Calculated properties

We ran r²SCAN on AgGa4Sn (space group C2/m) and found that its volume-normalized absorption cross section of a small nanosphere in water (400–700 nm) is 6.8 μm²/μm³ and its volume-normalized absorption cross section of a small nanosphere in water (700–1350 nm) is 1.9 μm²/μm³.